monoclinic HfO2, interstitial C (C_i), charge +4, C1 symmetry, atom: the defect's C, with 4 O and 4 Hf as neighbours by r²SCAN (remark: the structure may be metastable in r2SCAN) => single-atom spring constant k_max along the stiffest direction with all other atoms clamped 44.1 eV/Å², second-largest eigenvalue of the single-atom Hessian (all other atoms frozen) 38.0 eV/Å², on-site force constant along the softest direction (all other atoms fixed) 34.5 eV/Å²
4H-SiC in P6_3mc, #186, H-N pair (H_i–N_C), 4H polytype, charge 0, Cs symmetry, atom: the defect's H, with 3 Si as neighbours by r²SCAN => single-atom spring constant k_max along the stiffest direction with all other atoms clamped 11.0 eV/Å², second-largest eigenvalue of the single-atom Hessian (all other atoms frozen) 8.19 eV/Å², on-site force constant along the softest direction (all other atoms fixed) 6.27 eV/Å², harmonic zero-point energy difference (H minus D) 81 meV
diamond cubic Si in Fd-3m, #227, Pt-B pair (Pt_Si–B_Si), charge 0, Cs but nearly C3v symmetry, atom: the defect's B, with 3 Si and 1 Pt as neighbours by r²SCAN => single-atom spring constant k_max along the stiffest direction with all other atoms clamped 12.5 eV/Å², second-largest eigenvalue of the single-atom Hessian (all other atoms frozen) 10.4 eV/Å², on-site force constant along the softest direction (all other atoms fixed) 9.26 eV/Å²
beta-Si3N4, B-for-Si substitution (B_Si), charge -1, Cs symmetry, atom: the defect's B, with 4 N as neighbours by r²SCAN => single-atom spring constant k_max along the stiffest direction with all other atoms clamped 20.2 eV/Å², second-largest eigenvalue of the single-atom Hessian (all other atoms frozen) 19.4 eV/Å², on-site force constant along the softest direction (all other atoms fixed) 18.0 eV/Å²
alpha-quartz SiO2 in P3221, C on Si's site next to C on Si's site, charge +1, C1 symmetry, atom: the defect's C with the longer distance to its nearest O, with 3 O as neighbours by r²SCAN => single-atom spring constant k_max along the stiffest direction with all other atoms clamped 78.4 eV/Å², second-largest eigenvalue of the single-atom Hessian (all other atoms frozen) 71.8 eV/Å², on-site force constant along the softest direction (all other atoms fixed) 20.2 eV/Å²
wurtzite GaN in P6_3mc, #186, H-Si pair (H_i–Si_Ga), charge 0, Cs symmetry, atom: the defect's Si, with 1 H and 4 N as neighbours by r²SCAN => single-atom spring constant k_max along the stiffest direction with all other atoms clamped 28.2 eV/Å², second-largest eigenvalue of the single-atom Hessian (all other atoms frozen) 27.4 eV/Å², on-site force constant along the softest direction (all other atoms fixed) 19.8 eV/Å²
alpha-Al2O3 in R-3c, #167, C-for-O substitution (C_O), charge +3, C1 symmetry, atom: the defect's C, with 2 O and 3 Al as neighbours by r²SCAN => single-atom spring constant k_max along the stiffest direction with all other atoms clamped 33.7 eV/Å², second-largest eigenvalue of the single-atom Hessian (all other atoms frozen) 24.4 eV/Å², on-site force constant along the softest direction (all other atoms fixed) 14.1 eV/Å²